{"formula": "V3WTe7Se", "sg": "R3m", "xc": "r2SCAN+rVV10", "density ρ [g/cm^3]": 7.15, "formation energy ΔEcp relative to the most competing phases [meV atom⁻¹]": 128, "crystal binding energy relative to isolated atoms [eV/atom]": 3.97, "total DOS at the Fermi energy [per eV per atom]": 0.11}
{"formula": "TiWS4", "sg": "No. 194", "xc": "r2SCAN+rVV10", "density ρ [g/cm^3]": 5.31, "formation energy ΔEcp relative to the most competing phases [meV atom⁻¹]": 40, "crystal binding energy relative to isolated atoms [eV/atom]": 5.45, "total DOS at the Fermi energy [per eV per atom]": 0.15}